V_O near the SiO<sub>2</sub>/4H-SiC(1-100) interface (3.2 Å from interface 2 in a-SiO<sub>2</sub>, coordinated by 2 Si) was studied in DFT-HSE06 (remark: one site in one model; not converged with the cell's size; this method missed its lab check), where its transition level above valence band of 4H-SiC (+2/0) equals 0.12 eV, its transition level below conduction band of 4H-SiC (+2/0) equals 3.01 eV, its transition level above valence band of amorphous SiO2 (+2/0) equals 2.54 eV and its transition level below conduction band of amorphous SiO2 (+2/0) equals 4.94 eV.